First-principles data

α-cristobalite SiO2(101) with 4.9 Cl per nm², etch step (*O)2SiCl2 + Cl2(g) → (*O)SiCl3 + *OCl (Cl2 breaking the Si-O back bond; once the site has reacted with 1 HCl), 1.63 nm² cell by r2SCAN+rVV10 → highest occupied level of the slab relative to the vacuum level before reaction -8.29 eV, vacuum-aligned LUMO level of the starting slab -1.85 eV, change Δp in the outward component of the cell's electric dipole moment from the starting surface to the final state with products adsorbed 0.18 e Å